{"formula": "a-InGaZnO4 obtained at a quenching rate of 270 K ps⁻¹", "case": "O atom (neighbours Ga at 1.84 Å (which has 4 O), Zn at 1.94 Å (4 O), In at 2.06 Å (3 O); 2.83 Å from the defect) at an O vacancy holding one H (charge 0; as H on metal; the missing O was bonded to 2 In and 2 Zn; nearest metals Zn at 1.9 Å, In at 2.0 Å, In at 2.5 Å, Zn at 2.8 Å and In at 3.5 Å)", "xc": "LAK on r2SCAN geometries", "remark": "not checked against measurements; a learned potential made the glass; this form is never the stable one in HSE06", "oxygen-17 isotropic hyperfine coupling (HFC) [MHz]": -53.6, "¹⁷O HFC tensor principal value of least magnitude [MHz]": -40.0, "intermediate-magnitude principal value of the ¹⁷O hyperfine tensor [MHz]": -40.8, "largest-magnitude ¹⁷O A-tensor principal component [MHz]": -80.2}